First-principles data

[CCSD(T)//ωB97X-D3(BJ)] the gas-phase ligand exchange MoCp(CO)2(NO) + Al(CH3)3 → Mo(CH3)(CO)2(NO) + Al(CH3)2Cp (remark: not checked against measurements): reaction enthalpy at 298 K = 253.4 kJ/mol
[PBE0-D3(BJ)//ωB97X-D3(BJ)] homogeneous gas reaction Ta(CH3)3Cl2 + SiF2 → Ta(SiClF2)(CH3)3Cl (bond insertion) (remark: the same calculation in ωB97M-V missed its lab check on transition metals' reaction enthalpies): reaction enthalpy at 298 K = -89.2 kJ/mol
[CCSD(T)//ωB97X-D3(BJ)] the gas-phase ligand exchange GaHF2 + BH3 → GaH2F + BH2F (remark: not checked against measurements): reaction enthalpy at 298 K = -58.4 kJ/mol
[CCSD(T)//ωB97X-D3(BJ)] bimolecular gas-phase exchange InCl3 + Ga(CH3)3 → In(CH3)Cl2 + Ga(CH3)2Cl (remark: not checked against measurements): reaction enthalpy at 298 K = -47.7 kJ/mol
[CCSD(T)//ωB97X-D3(BJ)] gas-phase reaction Mo(NH2)3Cl + NH3 → Mo(NH2)4 + HCl (remark: the same calculation in ωB97M-V missed its lab check on transition metals' reaction enthalpies): reaction enthalpy at 298 K = 82.4 kJ/mol
[PBE0-D3(BJ)//ωB97X-D3(BJ)] the gas-phase protolysis MnCp2 + CH3OH → Mn(CH3O)Cp + CpH (remark: the same calculation in ωB97M-V missed its lab check on transition metals' reaction enthalpies; a ground state's spin is unsure): reaction enthalpy at 298 K = 42.7 kJ/mol
[r²SCAN-D4//ωB97X-D3(BJ)] the gas-phase ligand exchange AlH(CH3)2 + SiH4 → AlH2(CH3) + SiH3CH3 (remark: not checked against measurements): reaction enthalpy at 298 K = 5.1 kJ/mol
[r²SCAN-D4//ωB97X-D3(BJ)] bimolecular gas-phase exchange ReCl5 + SiH2I2 → ReCl4I + SiH2ClI (remark: not checked against measurements; strong spin-orbit coupling is left out): reaction enthalpy at 298 K = -26.5 kJ/mol
[ωB97M-V//ωB97X-D3(BJ)] gas-phase abstraction Ti(N(CH3)2)2Cl2 + CH3 → Ti(CH3NCH2)(N(CH3)2)Cl2 + CH4 (remark: this method missed its lab check on transition metals' reaction enthalpies): reaction enthalpy at 298 K = -132.7 kJ/mol, Gibbs energy of reaction at 100 °C and 1 bar = -132.1 kJ/mol, Gibbs energy of reaction at 200 °C and 1 bar = -131.1 kJ/mol, Gibbs energy of reaction at 300 °C and 1 bar = -129.9 kJ/mol, Gibbs energy of reaction at 400 °C and 1 bar = -128.5 kJ/mol
[r²SCAN-D4//ωB97X-D3(BJ)] gas-phase reaction In(CH3O)Cl2 + CH3OH → In(CH3O)2Cl + HCl: reaction enthalpy at 298 K = 81.5 kJ/mol
[ωB97M-V//ωB97X-D3(BJ)] addition reaction MoOCl3 + N2H4 → Mo(NH2NH)(OH)Cl3 in the gas phase (remark: not checked against measurements): reaction enthalpy at 298 K = -47.3 kJ/mol, Gibbs energy of reaction at 100 °C and 1 bar = 23.5 kJ/mol, Gibbs energy of reaction at 200 °C and 1 bar = 42.1 kJ/mol, Gibbs energy of reaction at 300 °C and 1 bar = 60.2 kJ/mol, Gibbs energy of reaction at 400 °C and 1 bar = 78.1 kJ/mol
[PBE0-D3(BJ)//ωB97X-D3(BJ)] bimolecular gas-phase exchange Ta(CH3)4Cl + Al(CH3)3 → Ta(CH3)5 + Al(CH3)2Cl (remark: not checked against measurements): reaction enthalpy at 298 K = 14.4 kJ/mol
[CCSD(T)//ωB97X-D3(BJ)] gas-phase reaction TiCl3F + HF → TiCl2F2 + HCl (remark: the same calculation in ωB97M-V missed its lab check on transition metals' reaction enthalpies): reaction enthalpy at 298 K = -18.2 kJ/mol
[r²SCAN-D4//ωB97X-D3(BJ)] gas-phase reaction GeH(OCH3)3 + CH3OH → Ge(OCH3)4 + H2: reaction enthalpy at 298 K = -43.8 kJ/mol
[r²SCAN-D4//ωB97X-D3(BJ)] the gas-phase oxidative addition Ru(CH3)Cp(CO) + CH3OH → RuH(CH3O)(CH3)Cp(CO) (remark: the same calculation in ωB97M-V missed its lab check on transition metals' reaction enthalpies; the path may end in a higher isomer of the product): reaction enthalpy at 298 K = -26.6 kJ/mol
[r²SCAN-D4//ωB97X-D3(BJ)] gas-phase reaction GeH4 + (CH3)2NNH2 → GeH3NHN(CH3)2 + H2: reaction enthalpy at 298 K = 7.9 kJ/mol